Simulation summary

h-BN (P63/mmc), pair made of a magnesium-on-boron substitution and a magnesium-on-boron substitution, at the measured lattice, charge -1, spin 1/2, about C1 symmetry, nucleus: N with 3 B at 1.42 to 1.47 Å, 2.45 Å from the atom with the most spin by r2SCAN on HSE06 geometries (remark: this charge is never the stable one; in a test radical the isotropic part was over 25% off the all-electron value) → isotropic ¹⁴N hfcc 9.61 MHz, axial part b of the ¹⁴N hyperfine interaction (A∥ = a_iso + 2b) 2.15 MHz
alpha-Al2O3 (R-3c), pair made of a carbon-on-oxygen substitution and a silicon-on-aluminum substitution, charge 0, C1 symmetry, local vibrational mode: the only one, mainly a stretch of Si-C by DFT-r2SCAN (remark: its lab check passed, but had no case like this) → wave number within the harmonic approximation 1007 1/cm, harmonic wavenumber for ²⁸Si → ³⁰Si isotopic substitution at the Si atom of the defect 1002 1/cm, harmonic LVM frequency (defect carbon as ¹³C instead of ¹²C) 976 1/cm
reaction Si2H6* → 2 SiH3* on Ni-terminated δ-Ni2Si(100) (axes b < a < c) precovered with 2.9 PF3 per nm², 1.05 nm² surface supercell by optB88-vdW//rev-vdW-DF2 (remark: the same calculation in rev-vdW-DF2 missed its lab check on clean surfaces' barriers; the layer rearranges into a higher form than its reference, and a lower one may exist; it may split as it lands; the barrier may be too high, as the path starts above the reactants' lowest state; the saddle has no imaginary mode on a rigid slab; the barrier may be too low, as DFT didn't follow the whole path; an earlier saddle may be higher) → transition-state energy relative to the adsorbed reactant 0.88 eV
aqueous-phase scission of the scandium–oxygen bond in Sc(OH)F(H2O)-OSc(OH)2(H2O) (a molecular model for Sc2O3) by the HF2⁻ ion, 3 additional explicit H₂O, etchant at 1 mol L⁻¹, path starting with binding of the new group at the metal center by LC-ωPBE-D3(BJ)/SMD//B3LYP-D4 (remark: this method missed its lab check; includes the metal's uptake of water; the metal may hold too few waters; forms with a further bridge, which can be much lower, were left out) → G_rel of the reactant complex (RC) at 25 °C, with the infinitely separated reactants set to zero -70.4 kJ/mol, Gibbs free energy of the first transition state (Sc-F bond formation) relative to the separated reactants at 25 °C -56.1 kJ/mol, Gibbs free energy of the third intermediate (bond intact, new non-water ligand on the metal) relative to the separated reactants at 25 °C -96.2 kJ/mol
Br/Ru(10-10) with 13.1 Br atoms nm⁻² adsorbed on the originally clean surface, reaction Br(g) → Br(surface), surface unit cell of 0.92 nm² by rev-vdW-DF2//r2SCAN+rVV10 (remark: r2SCAN+rVV10 missed its lab check; a rebuilt layer, which a real surface needn't reach; its electronic state is in doubt; r2SCAN+rVV10's magnetism here may be an artefact) → average ΔE of reaction over the coverage range from zero to the present coverage -2.71 eV
HfSiO4 (I41/amd), pair made of an aluminum-on-silicon substitution and a boron-on-silicon substitution, charge -1, spin 1/2, about Cs symmetry, nucleus: B with 4 O at 1.45 to 1.62 Å, part of the defect, 1.62 Å from the atom with the most spin by r2SCAN on HSE06 geometries (remark: in a test radical the isotropic part was over 25% off the all-electron value) → isotropic component of the boron-11 hyperfine interaction -15.8 MHz, b(¹¹B) (A∥ = a + 2b) 2.19 MHz
VN (P-6m2), vacancy-assisted nickel migration, substitutional on the N site, paired with a N vacancy, chemical potentials limited by the elemental phases or spontaneous vacancy formation, competing compounds neglected by PBEsol on r2SCAN geometries (remark: the same calculation in r2SCAN missed its lab check; a lower path may be missing; diffusion in real samples may be far faster) → V-rich activation energy for diffusion via equilibrium vacancies 3.41 eV, N-rich activation energy for diffusion via equilibrium vacancies 6.16 eV
NbSi2 (P6222), interstitial oxygen, energetically preferred site, O with 2 neighboring Si, referenced to O2 gas by RPBE on rescaled r2SCAN geometries (remark: not checked against measurements) → heat of solution without zero-point correction 0.14 eV, energy of dissolution (r2SCAN ZPVE included) 0.18 eV
amorphous ternary oxide containing gallium and zinc in a mole ratio of 2 to 1, O atom (bonded to 3 Ga; 3.79 Å from the defect) at an O vacancy with one H 3.5 Å away (charge -1; as H on metal; the missing O was bonded to 2 Ga and 1 Zn; the metals nearest to the vacant site are Ga at 1.3 Å, Ga at 1.8 Å, Zn at 2.1 Å, Ga at 3.2 Å and Ga at 3.5 Å) by HSE06 on r2SCAN geometries (remark: such values missed their lab check; a learned potential made the glass; metals trap two of the electrons) → ¹⁷O C_Q 5.42 MHz
HfZrO4 (Pc), pair made of a lanthanum-on-hafnium substitution and an yttrium-on-hafnium substitution, polar orthorhombic phase, Hf and Zr in alternate (001) planes, charge 0, atom: Zr with 7 O at 2.04 to 2.51 Å, 3.7 Å from the defect by r2SCAN ΔSCF (remark: such values missed their lab check, which had only other elements) → ΔE_B(Zr 3d) relative to the perfect crystal 0.29 eV, initial-state Zr 3d binding-energy shift with respect to the pristine crystal 0.34 eV, final-state relaxation contribution to the Zr 3d BE shift from the perfect-lattice value -0.05 eV
metathesis reaction Ta(CH3)2I3 + Al(CH3)3 → Ta(CH3)3I2 + Al(CH3)2I in the gas phase by PBE0-D3(BJ)//ωB97X-D3(BJ) (remark: not checked against measurements) → reaction enthalpy ΔH_r (298 K) -18.3 kJ/mol
InGaZnO4, recoiling O atom, layered, Ga/Zn-ordered structure, axes b < a < c, bonded to 1 Ga and 3 In, 182-atom cell at 0 K, kicked about 3° off [001], 56° from pointing at a bonded neighbour, on a line that passes 1.7 Å from the O atom 4.5 Å ahead, one trajectory after a recoil of 15.7 eV by HSE06 on r2SCAN geometries (remark: not checked against measurements; may be off, as a trajectory didn't conserve energy well) → max. PE over trajectory frames (perfect lattice taken as zero) 12.20 eV
amorphous phase of In-Ga-Zn-O with 3:2:1 cation stoichiometry, In atom (with a share of the trapped electrons; neighbours O at 2.16, 2.19, 2.26 and 2.38 Å; nearest metal In at 3.12 Å; 3.23 Å from the defect) at interstitial H (charge -1; as a hydroxyl; nearest metals Ga at 2.5 Å, In at 2.6 Å, Zn at 2.6 Å, Zn at 3.0 Å and In at 3.1 Å) by DFT-r2SCAN (remark: not checked against measurements; a learned potential made the glass; it may ionize in a larger cell; metals trap two of the electrons, and in HSE06 such forms are almost never as stable as charge +1; includes a lasting rearrangement of the glass; without the cell's charged background, about 0.2 eV higher per unit of positive charge; with the core hole its sign may differ) → initial-state In 1s core-level shift (CLS) from the mean In binding energy in the defect-free film 0.36 eV, ΔE_B(In 1s, initial state) with respect to the same site in the defect-free cell 0.25 eV
clean TiC(100) surface, ordered monolayer of the amine C8H19N (R-NH2 → RNH2*, R = octyl), molecules packed at 3.57 per nm², 1 to a cell by r2SCAN+rVV10 on rev-vdW-DF2 geometries (remark: this kind of calculation missed its lab check; such changes were mostly too negative) → ΔΦ -2.03 eV
IrO2 (P42/mnm), cobalt-on-iridium substitution by PBEsol on r2SCAN geometries → atomic magnetic moment of cobalt 0 Bohr magnetons
AuAl2 (Fm-3m), Zn dissolved, rich limits from the elemental reference phases or the onset of spontaneous vacancy formation, neglecting secondary compound phases by DFT-r2SCAN (remark: this method missed its lab check) → equilibrium activation energy Q for diffusion via Al vacancies in the Au-rich limit, measured from its lowest-energy site 2.24 eV, Al-rich equilibrium activation enthalpy of diffusion via V_Al, with its most stable site as the zero of energy 3.52 eV
monoclinic ZrO2 (P21/c), niobium-on-zirconium substitution, charge 0, spin 1/2, about C1 symmetry, nucleus: O with 1 Nb at 2.13 Å and 3 Zr at 2.16 to 2.27 Å, 2.13 Å from the atom with the most spin by DD-PBE0 on HSE06 geometries → Fermi contact hyperfine coupling a_iso of ¹⁷O 1.32 MHz, A_dip(¹⁷O) (A∥ = A_iso + 2A_dip) -2.95 MHz, Voronoi spin population of the atom 0.025 electrons
N diffusion into the Si/Ti-terminated TiSi(210) surface, axes b < c < a, the most weakly bound atom of an adsorbed layer of 10.3 N atoms/nm² (10 per cell), with the others left on the surface, from its most stable site up to 2.15 Å deep to that 2.15 to 4.3 Å deep by r2SCAN+rVV10 + harmonic transition-state theory on rescaled rev-vdW-DF2 geometries and vibrations (remark: not checked against measurements; the layer reconstructs the surface, and other reconstructions may be lower) → log₁₀(k/s⁻¹) at 200 °C -9.3, log₁₀(k/s⁻¹) at 300 °C -5.4, log₁₀(k/s⁻¹) at 400 °C -2.7
a shorted capacitor of polar (Pca21) Hf0.5Zr0.5O2 (001) between Ti-ended TiN(111) electrodes, 8 cation planes thick, ordered alloy, rock-salt TiN strained to fit the film, abrupt single-domain model, polarization counted from cubic fluorite, polarized from bottom to top, with one O vacancy between cation planes 2 and 3 from the bottom, on a site that is threefold in the bulk, one per 79 Å², neutral cell, planes counted from the interface that the polarization points away from by r2SCAN+rVV10 (remark: not checked against measurements; the film became distorted at an interface) → Fermi-level-referenced band shift from the defect at cation plane 7 0.00 eV, Fermi-level-referenced band shift from the defect at cation plane 8 0.00 eV
InAl3As4 (P-43m), yttrium-on-indium substitution, alloy with ordered site occupancies by DFT-r2SCAN → Bader charge of the Y atom in charge state 0 1.82 e
acid dissociation [Pb(H3SiO4)(H2O)3]⁺ ⇌ [Pb(H3SiO4)(OH)(H2O)2] + H⁺ in water, ligand, in any protonation state: silicate by DLPNO-CCSD(T)/CBS//B3LYP-D4 plus ωB97M-V/SMD solvation with no outer waters and a literature proton hydration energy (remark: the same calculation in ωB97M-V/SMD missed its lab check; the method's mean absolute error on like measurements is 4.4 log units) → acid dissociation constant (pKa) at 25 °C 7.5
monoclinic HfO2, pair made of a sulfur-on-oxygen substitution and a sulfur-on-oxygen substitution, charge +1, spin 1/2, on the O site with 3 Hf at a mean 2.08 Å and the O site with 3 Hf at a mean 2.08 Å, about C1 symmetry, nucleus: S with 3 Hf at 2.42 to 2.60 Å, 1 S at 2.54 Å and 4 O at 2.60 to 2.78 Å, part of the defect and with the most spin by PBEsol on HSE06 geometries (remark: this charge is never the stable one; the isotropic part lacks core polarization) → A_iso(³³S) 21.2 MHz, dipolar part T of the ³³S hyperfine tensor (A∥ = A_iso + 2T) 47.9 MHz
CHCHC on Al-terminated D0₂₃-ZrAl3(110) by rev-vdW-DF2 → shortest C-Al distance (adsorbate C, surface Al) 2.05 angstrom, shortest C-Zr distance (adsorbate C, surface Zr) 2.27 angstrom, longest carbon-carbon bond length in the adsorbate 1.43 angstrom, intra-adsorbate C–H bond length 1.10 angstrom
adsorbed SiH3 on Si-terminated Mo3Si(110) carrying 17.7 pre-adsorbed F per nm², 1.35 nm² surface supercell by r2SCAN+rVV10//rev-vdW-DF2 (remark: the same calculation in rev-vdW-DF2 missed its lab check on clean surfaces; the surface itself rearranges; the layer rearranges into a higher form than its reference, and a lower one may exist) → ΔE_form (ref. SiH4(g) and H2(g)) 1.56 eV, adsorption energy difference from the bare surface (positive if weaker) 2.87 eV
hydrolysis of the Si–N bond in the silicon nitride cluster model Si(OH)3-NHSiH3 by water in aqueous solution, neat H₂O, 6 added explicit H₂O, associative route other than the lowest-lying one located by PBE0-D3(BJ)/SMD//B3LYP-D4 (remark: this method missed its lab check; ωB97M-V's Si-N barriers are far below those from measured etch rates) → activation free energy at 25 °C (largest rise from the reactants or any earlier minimum) 68.0 kJ/mol
the reaction SiFI3* → SiFI2* + I* on Mo/Si-terminated tetragonal MoSi2(110) by harmonic transition-state theory on optB88-vdW//rev-vdW-DF2 (remark: the same calculation in rev-vdW-DF2 missed its lab check on barriers; it probably has a faster way to split) → log10(k_f/s⁻¹) at 200 °C 9.4, log10(k_f/s⁻¹) at 300 °C 10.0, log10(k_f/s⁻¹) at 400 °C 10.4, lg(k_rev/s⁻¹) at 300 °C, site-normalised, unit coverages 3.8, log10 of the reactive sticking probability at 300 °C 0.0
P diffusion along the Σ11 (113)[1-10] symmetric tilt grain boundary in fcc Ir by DFT-PBEsol (remark: the same calculation in r2SCAN missed its lab check) → segregation energy from the Ir lattice interior, most stable bulk site as reference (negative = stable segregation) -0.98 eV
4H-SiC (P63mc), iron-on-silicon substitution, at the h site of Si, total magnetic moment 4 μ_B for q = 0 and 5 μ_B for q = -1 by DD-r2SCAN → mass-weighted atomic displacement between the relaxed 0 and -1 charge states 0.62 amu^½ Å, largest shift in atomic position between the relaxed 0 and -1 charge states 0.05 angstrom
H_i in a-In-Al-Zn-O (In:Al:Zn = 3:1:2), averaged over 6 sites with neighbourhood 1 In + 1 Zn by DFT-HSE06 (remark: a learned potential made the glass; not checked against measurements; in r2SCAN it would probably ionise first at some sites) → minimum one-step diffusion barrier for H hopping between metal neighbors in the -1 charge state 0.65 eV
the gas-phase ligand exchange TaH3Cp2 + AlH3 → TaH4Cp + AlH2Cp by ωB97X-D3(BJ) → S(TS) − ΣS(isolated starting reactants) at 298 K and 1 bar for step 1 of 2 on the singlet path -148.9 J/(mol K), zero-point energy contribution to the transition-state enthalpy relative to the separated reactants (singlet pathway, step 1 of 2) 10.2 kJ/mol
gas-phase protolysis TaH2Cp2I + HI → TaHCp2I2 + H2 by transition-state theory with Eckart tunneling on ωB97M-V//ωB97X-D3(BJ) (remark: this method missed its lab check on rates) → common logarithm of the high-pressure limiting rate coefficient in cm³ molecule⁻¹ s⁻¹ at 100 °C -17.5, common logarithm of the high-pressure limiting rate coefficient in cm³ molecule⁻¹ s⁻¹ at 200 °C -16.5, common logarithm of the high-pressure limiting rate coefficient in cm³ molecule⁻¹ s⁻¹ at 300 °C -15.8, common logarithm of the high-pressure limiting rate coefficient in cm³ molecule⁻¹ s⁻¹ at 400 °C -15.3
pristine (0001) surface of hexagonal La2O3, ordered monolayer of the carboxylic acid C7H6O2 (R-COOH → RCOO* + H*, R = phenyl, H* on a surface anion), molecules packed at 2.99 per nm², 2 to a cell by BEEF-vdW on rev-vdW-DF2 geometries (remark: not checked against measurements; includes a rearrangement of the surface) → ΔE_rxn per molecule (vs uncoated surface + gas, negative if favourable) -1.90 eV